AsCaHZn (space group R-3m), (11-20) surface plane, d_slab = 4.1 Å by hybrid DFT (HSE06) -> calculated bandgap energy 2.70 eV